First-principles data

1. ZnMoF6 (space group P4/mmm), P4/mmm order with 33% unlike pairs: r²SCAN volume 16 Å³/atom
2. NaBiW2S8 (space group C2/m): r²SCAN volume 23 Å³/atom